| crystal | space group | system | method | work function [eV] |
|---|---|---|---|---|
| La2SnSe | I41/amd | (001) surface | r2SCAN+rVV10 | 3.5 |
| BPt2Y (11-20) | P6_222 | - | r2SCAN | 4.0 |
| Ga4HfV2 (001) | I4/mmm | - | r2SCAN | 3.8 |
| Ba4Nb4O11 (001) | P4/mmm | - | r2SCAN | 1.7 |